Simulation summary

Al3Sc [Pm-3m], randomly placed interstitial H atoms, 12.0 per 100 lattice sites, begun on the site that a DFT search chose by PBEsol (remark: the interstitials may not be on their most stable site) -> shortest distance from H to the nearest H 2.00 Å, shortest distance from H to the nearest Sc 1.92 Å, shortest distance from H to the nearest Al 1.79 Å, shortest distance from Sc to the nearest Sc 3.86 Å, shortest distance from Sc to the nearest Al 2.74 Å, shortest distance from Al to the nearest Al 2.60 Å